DFT results

The (100) surface of CsCNS in Pnma (8.2 Å film) was studied in TPSS, where its ionization energy equals 5.49 eV.

A neutral V-on-Ta antisite in TaNbVN3 in P3 (36-atom cell, from the pure elements) was studied in SevenNet-0 (machine-learned potential), where its energy of formation equals 0.34 eV.